Simulation summary

trigonal Sc2In4O9 (P-3c1), conduction-band electrons by r2SCAN + SOC → Seebeck coefficient α for a doping density of 1e+18/cm³ at room temperature -349 μV K⁻¹, Seebeck coefficient α for a doping density of 1e+19/cm³ at room temperature -164 μV K⁻¹, Seebeck coefficient α for a doping density of 1e+20/cm³ at room temperature -50 μV K⁻¹
Y2CrN4 (P21/m), holes by HSE06 + SOC → Seebeck coefficient α for a doping density of 1e+18/cm³ at room temperature 611 μV K⁻¹, Seebeck coefficient α for a doping density of 1e+19/cm³ at room temperature 413 μV K⁻¹, Seebeck coefficient α for a doping density of 1e+20/cm³ at room temperature 219 μV K⁻¹, Seebeck coefficient α for a doping density of 1e+21/cm³ at room temperature 61 μV K⁻¹
orthorhombic SrCaSn (Pnma), conduction-band electrons by HSE06 + SOC → Seebeck coefficient α for a doping density of 1e+18/cm³ at room temperature -362 μV K⁻¹, Seebeck coefficient α for a doping density of 1e+19/cm³ at room temperature -177 μV K⁻¹, Seebeck coefficient α for a doping density of 1e+20/cm³ at room temperature -84 μV K⁻¹, Seebeck coefficient α for a doping density of 1e+21/cm³ at room temperature -38 μV K⁻¹
rhombohedral scandium oxide (Sc2O3) (R-3c), hole-type charge carriers by r2SCAN + SOC (remark: The holes are so heavy that they may hop rather than move in bands, which the calculation assumes) → Seebeck coefficient α for a doping density of 1e+18/cm³ at room temperature 824 μV K⁻¹, Seebeck coefficient α for a doping density of 1e+19/cm³ at room temperature 626 μV K⁻¹, Seebeck coefficient α for a doping density of 1e+20/cm³ at room temperature 429 μV K⁻¹, Seebeck coefficient α for a doping density of 1e+21/cm³ at room temperature 240 μV K⁻¹
orthorhombic germanium monoxide (GeO) (Pca21), conduction-band electrons by r2SCAN + SOC → Seebeck coefficient α for a doping density of 1e+18/cm³ at room temperature -602 μV K⁻¹, Seebeck coefficient α for a doping density of 1e+19/cm³ at room temperature -406 μV K⁻¹, Seebeck coefficient α for a doping density of 1e+20/cm³ at room temperature -225 μV K⁻¹, Seebeck coefficient α for a doping density of 1e+21/cm³ at room temperature -93 μV K⁻¹
orthorhombic magnesium germanium nitride (Pna21), conduction-band electrons by r2SCAN + SOC → Seebeck coefficient α for a doping density of 1e+18/cm³ at room temperature -322 μV K⁻¹, Seebeck coefficient α for a doping density of 1e+19/cm³ at room temperature -142 μV K⁻¹, Seebeck coefficient α for a doping density of 1e+20/cm³ at room temperature -38 μV K⁻¹
TaRuP (Pnma), electrons by HSE06 + SOC → Seebeck coefficient α for a doping density of 1e+18/cm³ at room temperature -3 μV K⁻¹, Seebeck coefficient α for a doping density of 1e+19/cm³ at room temperature -3 μV K⁻¹, Seebeck coefficient α for a doping density of 1e+20/cm³ at room temperature -3 μV K⁻¹, Seebeck coefficient α for a doping density of 1e+21/cm³ at room temperature -3 μV K⁻¹
monoclinic Ca3HfZr2N6 (C2/m), conduction-band electrons by HSE06 + SOC → Seebeck coefficient α for a doping density of 1e+18/cm³ at room temperature -471 μV K⁻¹, Seebeck coefficient α for a doping density of 1e+19/cm³ at room temperature -276 μV K⁻¹, Seebeck coefficient α for a doping density of 1e+20/cm³ at room temperature -108 μV K⁻¹, Seebeck coefficient α for a doping density of 1e+21/cm³ at room temperature -28 μV K⁻¹
tetragonal lanthanum arsenate (LaAsO4) (I41/a), hole-type charge carriers by r2SCAN + SOC (remark: The holes are so heavy that they may hop rather than move in bands, which the calculation assumes) → Seebeck coefficient α for a doping density of 1e+18/cm³ at room temperature 808 μV K⁻¹, Seebeck coefficient α for a doping density of 1e+19/cm³ at room temperature 610 μV K⁻¹, Seebeck coefficient α for a doping density of 1e+20/cm³ at room temperature 412 μV K⁻¹, Seebeck coefficient α for a doping density of 1e+21/cm³ at room temperature 222 μV K⁻¹
monoclinic Al2Ge2O7 (P21/c), hole-type charge carriers by HSE06 + SOC → Seebeck coefficient α for a doping density of 1e+18/cm³ at room temperature 744 μV K⁻¹, Seebeck coefficient α for a doping density of 1e+19/cm³ at room temperature 546 μV K⁻¹, Seebeck coefficient α for a doping density of 1e+20/cm³ at room temperature 350 μV K⁻¹, Seebeck coefficient α for a doping density of 1e+21/cm³ at room temperature 169 μV K⁻¹
Na4Ti5O12 (C2/m), electrons by HSE06 + SOC → Seebeck coefficient α for a doping density of 1e+18/cm³ at room temperature -723 μV K⁻¹, Seebeck coefficient α for a doping density of 1e+19/cm³ at room temperature -525 μV K⁻¹, Seebeck coefficient α for a doping density of 1e+20/cm³ at room temperature -327 μV K⁻¹, Seebeck coefficient α for a doping density of 1e+21/cm³ at room temperature -129 μV K⁻¹
monoclinic barium triflate (BaC2S2O6F6) (C2/c), hole-type charge carriers by HSE06 + SOC (remark: The holes are so heavy that they may hop rather than move in bands, which the calculation assumes) → Seebeck coefficient α for a doping density of 1e+18/cm³ at room temperature 761 μV K⁻¹, Seebeck coefficient α for a doping density of 1e+19/cm³ at room temperature 563 μV K⁻¹, Seebeck coefficient α for a doping density of 1e+20/cm³ at room temperature 364 μV K⁻¹, Seebeck coefficient α for a doping density of 1e+21/cm³ at room temperature 165 μV K⁻¹